formula  space group  case  theory  remark  ²⁵Mg isotropic hyperfine coupling constant [MHz]  b(²⁵Mg) = (A∥ − a)/2 [MHz]
α-quartz silicon(IV) oxide  -  defect pair of a B-for-Si substitution and a Mg-for-Si substitution, charge 0, spin 1/2, about C1 symmetry, nucleus: Mg with 4 O at 1.82 to 2.25 Å, part of the defect, 2.12 Å from the atom with the most spin  DD-PBE0 on HSE06 geometries  the isotropic part lacks core polarization  1.83  -0.24
cubic MgO (magnesium monoxide)  Fm-3m  Mg vacancy defect, charge +2, spin 2, about D4h symmetry, nucleus: Mg with 6 O at 2.00 to 2.25 Å, 2.25 Å from the atom with the most spin, mean of 4 alike  DD-PBE0 on HSE06 geometries  HSE06, which gave the structure, may spread the hole too far; the isotropic part lacks core polarization  1.36  -0.23
4H-carborundum  P63mc  defect pair of a Mg-for-Si substitution and a H interstitial, 4H polytype, charge +1, spin 1, on the quasi-cubic site of Si, about Cs symmetry, nucleus: Mg with 4 C at 2.10 to 2.16 Å, part of the defect, 2.13 Å from the atom with the most spin  PBEsol on HSE06 geometries  the isotropic part lacks core polarization  3.33  1.09
InGaZnO4  P2/m  Mg on Zn's site next to interstitial F, Ga and Zn ordered in rows, charge 0, spin 1/2, about C1 symmetry, nucleus: Mg with 1 F at 1.88 Å and 5 O at 1.96 to 2.18 Å, part of the defect, 2.18 Å from the atom with the most spin  PBEsol on HSE06 geometries  a lower, rearranged state exists; the isotropic part lacks core polarization  0.79  -0.32